Simulation summary

formula & system & theory & remark & result \\
\hline
one Ru atom on free-standing monolayer 1T-TiS2 with one S vacancy in the upper face & at its deepest site & r2SCAN+rVV10 & a lower state that displaces an atom of the sheet isn't counted & height above the mid-plane of the sheet 0.98 angstrom; Bader charge of Ru 0.23 e; Hirshfeld atomic spin moment, Ru 0.02 Bohr magnetons; M_tot 2 Bohr magnetons; shortest ruthenium–sulfur distance 2.26 angstrom; shortest ruthenium–titanium distance 2.31 angstrom \\
single Rh atom on freestanding 1T-PtS₂ monolayer with one S vacancy in the top S layer & at the top of the penetration barrier & r2SCAN+rVV10 & - & height above the mid-plane of the sheet 0.21 angstrom; Bader charge of Rh 0.37 e; Hirshfeld atomic spin moment, Rh 0.01 Bohr magnetons; M_tot 1 Bohr magnetons; shortest rhodium–sulfur distance 2.21 angstrom; shortest rhodium–platinum distance 2.48 angstrom \\
single H atom on free-standing single-layer 1H-WS₂ with a monovacancy in the upper S plane & at the top of the permeation barrier & r2SCAN+rVV10 & - & height above the sheet's mid-plane -1.44 Å; Bader charge on H 0.02 e; magnetic moment in the PAW sphere of H 0.00 μB; d_min(guest H–sheet S) 1.46 angstrom; d_min(guest H–sheet W) 1.93 angstrom; largest shift in position of a sheet atom 0.19 angstrom \\
Ru single atom on a free-standing 1H-MoSe₂ monolayer with a single O-for-Se substitution in the top Se layer & adsorption site on approach from below & r2SCAN+rVV10 & this method missed its lab check & height above the mid-plane of the sheet -2.77 angstrom \\